Calculated properties

Formula & Space group & lab value & Functional & Result \\
\hline
beta-manganese monoselenide & - & MnSe (Fm-3m): density = 5.55 g/cm³ (288 K), cohesive energy = 680 kJ/mol, or 3.52 eV per atom (heats of formation) & r²SCAN+rVV10 & theoretical density 4.53 g cm⁻³; cohesive energy (E_coh) 3.99 eV per atom \\
tetragonal CaSiP2 & I-42d & - & r2SCAN & theoretical density 2.50 g cm⁻³; E_compound − E_competing phases 28 meV/atom; cohesive energy (E_coh) 4.18 eV per atom \\